First-principles data

Task: estimate the r²SCAN result for an O atom (bonded to 2 In and 2 Zn at 1.91 to 2.19 Å) in amorphous InZnO_x (In/Zn = 1/2) (pristine, quenched model 3) (remark: such values missed their lab check; a learned potential made the glass).
Answer: C_Q (e²qQ/h) of ¹⁷O 2.51 MHz and electric field gradient asymmetry parameter 0.24

Q: What does r²SCAN give for an O atom (bonded to 1 In and 3 Zn; 3.07 Å from the defect) at an O vacancy holding two H (charge +2; as one H on metal and a hydroxyl; the missing O was bonded to 3 In and 1 Zn; nearest metals In at 2.0 Å, Zn at 2.3 Å, In at 2.4 Å, In at 2.8 Å and Zn at 2.8 Å) in amorphous InGaZnO_x (In/Ga/Zn molar ratio 2/1/3) (remark: such values missed their lab check; a learned potential made the glass)?
A: The C_Q (e²qQ/h) of ¹⁷O is 2.15 MHz and the electric field gradient asymmetry parameter is 0.88.

Task: estimate the HSE06 on r2SCAN geometries result for an O atom (bonded to 4 In at 2.08 to 2.59 Å) in amorphous In-Zn oxide (In:Zn = 1:1) (defect-free, quenched sample 5) (remark: such values missed their lab check; a learned potential made the glass).
Answer: C_Q (e²qQ/h) of ¹⁷O 2.86 MHz

Task: estimate the r²SCAN result for an O atom (bonded to 3 In and 1 Ga; 3.95 Å from the defect) at interstitial H (charge -1; as H on metal; nearest metals In at 1.8 Å, In at 1.9 Å, Zn at 2.7 Å, Zn at 3.0 Å and In at 3.2 Å) in amorphous InGaZnO_x (In/Ga/Zn molar ratio 2/1/1) (remark: such values missed their lab check; a learned potential made the glass; usually not the lowest form at this charge; the sign means little, as η is near 1).
Answer: C_Q (e²qQ/h) of ¹⁷O -1.98 MHz and electric field gradient asymmetry parameter 0.94

Task: estimate the r²SCAN result for an O atom (bonded to 1 In, 1 Ga and 2 Zn; 1.74 Å from the defect) at an O vacancy (charge 0; the missing O was bonded to 1 Ga and 3 Zn; nearest metals Zn at 1.7 Å, Zn at 1.7 Å, Zn at 1.9 Å, Ga at 2.1 Å and Ga at 3.3 Å) in amorphous InGaZnO_x (In/Ga/Zn molar ratio 1/3/6) (remark: such values missed their lab check; a learned potential made the glass).
Answer: C_Q (e²qQ/h) of ¹⁷O 3.20 MHz and electric field gradient asymmetry parameter 0.29

Q: What does LAK on r2SCAN geometries give for an O atom (bonded to 1 In and 2 Zn; to 1 In, 1 Ga and 2 Zn without the defect; 2.49 Å from the defect) at an O vacancy with two H 2.2 and 4.7 Å away (charge +2; as one H on metal and a hydroxyl; the missing O was bonded to 2 In, 1 Ga and 1 Zn; the metals nearest to the vacant site are Zn at 2.0 Å, Ga at 2.1 Å, In at 2.5 Å, In at 2.9 Å and Ga at 3.2 Å) in amorphous InGaZnO_x (In/Ga/Zn molar ratio 1/2/1) (remark: such values missed their lab check; a learned potential made the glass)?
A: The C_Q (e²qQ/h) of ¹⁷O is 4.64 MHz.

Q: What does HSE06 on r2SCAN geometries give for an O atom (bonded to 3 In; 3.16 Å from the defect) at an O vacancy with one H 2.2 Å away (charge -1; as H on metal; the missing O was bonded to 3 In and 1 Ga; the metals nearest to the vacant site are Ga at 1.6 Å, In at 2.2 Å, In at 2.5 Å, In at 2.5 Å and Ga at 3.4 Å) in amorphous InGaZnO_x (In/Ga/Zn molar ratio 2/1/2) (remark: such values missed their lab check; a learned potential made the glass; it may ionize in a larger cell; metals trap two of the electrons, and in HSE06 such forms are almost never as stable as charge +1)?
A: The C_Q (e²qQ/h) of ¹⁷O is 6.00 MHz.

Q: What does LAK on r2SCAN geometries give for an O atom (bonded to 1 In and 2 Ga; 2.41 Å from the defect) at an O vacancy with two H 4.2 and 7.2 Å away (charge +2; as one H on metal and a hydroxyl; the missing O was bonded to 3 Ga; the metals nearest to the vacant site are Ga at 1.9 Å, Ga at 2.2 Å, Ga at 2.3 Å, Ga at 3.0 Å and Ga at 3.0 Å) in amorphous In-Ga oxide (In:Ga = 1:5) (remark: such values missed their lab check; a learned potential made the glass)?
A: The C_Q (e²qQ/h) of ¹⁷O is 4.08 MHz.

Q: What does r²SCAN give for an O atom (bonded to 2 Ga and 1 Zn; 3.51 Å from the defect) at interstitial H (charge -1; as H on metal; nearest metals Ga at 1.5 Å, Zn at 2.1 Å, Ga at 2.7 Å, Zn at 2.9 Å and Ga at 3.1 Å) in amorphous Ga-Zn oxide (Ga:Zn = 1:1) (remark: such values missed their lab check; a learned potential made the glass; usually not the lowest form at this charge; includes a lasting rearrangement of the glass)?
A: The C_Q (e²qQ/h) of ¹⁷O is -3.51 MHz and the electric field gradient asymmetry parameter is 0.70.

Q: What does r²SCAN give for an O atom (bonded to 1 In and 2 Ga; 3.04 Å from the defect) at an O vacancy holding one H (charge +1; as H on metal; the missing O was bonded to 2 In and 1 Ga; nearest metals Ga at 2.0 Å, In at 2.1 Å, In at 2.2 Å, In at 3.4 Å and In at 3.6 Å) in amorphous InGaO_x (In/Ga = 2/1) (remark: such values missed their lab check; a learned potential made the glass; includes a lasting rearrangement of the glass)?
A: The C_Q (e²qQ/h) of ¹⁷O is 6.11 MHz and the electric field gradient asymmetry parameter is 0.54.

Q: What does r²SCAN give for an O atom (bonded to 1 In, 2 Ga and 1 Zn at 1.96 to 2.16 Å) in amorphous InGaZnO_x (In/Ga/Zn molar ratio 1/3/2) (pristine, quenched model 8) (remark: such values missed their lab check; a learned potential made the glass)?
A: The C_Q (e²qQ/h) of ¹⁷O is -3.05 MHz and the electric field gradient asymmetry parameter is 0.70.

Q: What does r²SCAN give for an O atom (bonded to 2 In and 1 Zn at 1.90 to 2.08 Å) in amorphous In-Zn oxide (In:Zn = 2:1) (defect-free, quenched sample 7) (remark: such values missed their lab check; a learned potential made the glass)?
A: The C_Q (e²qQ/h) of ¹⁷O is 5.30 MHz and the electric field gradient asymmetry parameter is 0.76.